Computed values

compound & symmetry & case & functional & remark & result \\
\hline
CaIn2O4 & Cmcm & +1% biaxial strain in the (100) plane & SevenNet-l3i5+D3(BJ) (machine-learned potential) & - & strain energy per atom 2.257 meV/atom; mean biaxial stress (tension positive) 2.785 GPa \\
ScY$_2$ & Cmcm & - & HISS & - & atomic volume 31.4 Å³ per atom \\
LaTlOSe2 & Aem2 & - & DFT (r2SCAN) & - & enthalpy of formation -1.84 eV atom⁻¹ \\
In$_2$Zn$_2$MgO$_6$ & R3m & +1% equibiaxial strain in (11$\bar{2}$0) & DFT (PBEsol) & without LO-TO splitting & top zone-centre optical mode 698 cm⁻¹ \\
W$_3$S$_8$O & Cmmm & pressurized to 2 GPa & DFT (r2SCAN) & - & softest optical mode frequency at q = 0 (negative if unstable) -482.8 cm⁻¹ \\
ZnPdRhIn & F$\bar{4}$3m & - & optB88-vdW & - & mean density of states in a window of roughly ±0.2 eV centred on E$_F$ 0.507 states/eV per atom; avg. Fermi velocity v$_F$ 5.283 10⁵ m/s \\
Sn4N4At3Br & Fmm2 & - & r2SCAN+D3(BJ) & without LO-TO splitting & top zone-centre optical mode 739 cm⁻¹ \\
Ag$_3$RbTe$_2$ & P$\bar{3}$m1 & -0.8% equibiaxial strain in (0001) & hybrid DFT (HSE06) & - & computed band gap E$_g$ 2.37 eV \\
Al$_2$GaBAs$_4$ & P3m1 & - & optB88-vdW & - & computed band gap E$_g$ 0.00 eV \\
Cs$_2$H$_2$FCl$_3$ & Fmm2 & uniaxial [100] strain of -2.4% & M06-SX & - & computed band gap E$_g$ 6.24 eV \\
TiLuN$_2$ & R$\bar{3}$m & - & HSE03 & - & mean density of states in a window of roughly ±0.2 eV centred on E$_F$ 0.272 states/eV per atom; avg. Fermi velocity v$_F$ 6.746 10⁵ m/s \\
NbW$_2$Sb & P4$_2$/mmc & - & DFT (PBEsol) & - & second-order elastic constant C$_{33}$ 381.6 GPa; second-order elastic constant C$_{44}$ 93.15 GPa; ν$_{VRH}$ 0.302; polycrystalline longitudinal sound velocity 5.155 km s⁻¹; aggregate shear-wave velocity V$_S$ 2.746 km s⁻¹; θ$_D$^el 356.2 K \\
Cd4Zn2STe5 & P3m1 & - & hybrid DFT (HSE06) & - & computed band gap E$_g$ 1.04 eV \\
Sc$_2$AsPSe$_8$ & P1 & in the Au$_2$AsPSe$_8$ lattice & B3LYP & doubtful & computed minimum direct energy gap 1.069 eV \\
Ni$_2$PdCo$_2$ & C2/m & - & DFT (r2SCAN) & - & mean density of states in a window of roughly ±0.2 eV centred on E$_F$ 0.922 states/eV per atom; degree of spin polarisation around E$_F$ -71.26 %; G$_{VRH}$ 81.60 GPa; Young's modulus (Voigt–Reuss–Hill average) 215.3 GPa; maximum spin magnetic moment on a single atom 2.081 Bohr magnetons; ν$_{VRH}$ 0.320 \\
Ga$_2$InB$_2$As$_5$ & R3m & - & hybrid DFT (HSE06) & doubtful: the gap is so narrow that the bands may be inverted & electron effective mass m* 0.08 m₀ \\
In2GaNSb2 & P3m1 & +1.5% biaxial strain in the (11-20) plane & r2SCAN+SOC & - & computed band gap E$_g$ 0.00 eV \\
InTi$_2$Si & P4/mmm & - & rVV10 & - & computed band gap E$_g$ 0.00 eV \\
ThSiSe & I4/mmm & +3% shear strain between [110] and [001] & hybrid DFT (HSE06) & without LO-TO splitting & top zone-centre optical mode 327 cm⁻¹ \\
AuK$_4$ICl$_2$ & P2/m & - & DFT-LDA & doubtful: it includes the strain energy of another functional's geometry & enthalpy of formation -1.47 eV atom⁻¹ \\
PbSr$_2$O$_4$ & P2$_1$/m & - & hybrid DFT (HSE06) & doubtful & direction-averaged hole mass m$_h$ (harmonic mean) 3.179 m₀ \\
CoRh$_2$Mo$_3$ & P$\bar{6}$m2 & - & DFT-LDA & - & net spin moment 0.04 Bohr magnetons per atom \\
Hf$_3$TaC$_4$ & Pm$\bar{3}$m & - & DFT (PBEsol) & - & ν$_{VRH}$ 0.193; polycrystalline longitudinal sound velocity 6.446 km s⁻¹; aggregate shear-wave velocity V$_S$ 3.978 km s⁻¹; θ$_D$^el 573.2 K \\
Bi$_2$Al$_3$SbO$_6$ & C2/m & - & HISS & - & mean density of states in a window of roughly ±0.4 eV centred on E$_F$ 0.110 states/eV per atom; highest Γ-point phonon frequency of the simulation cell 653.9 cm⁻¹; enthalpy of mixing ΔH$_{mix}$ from the C2/m end members AlBiO$_2$ and AlSbO$_2$ -0.209 meV/atom \\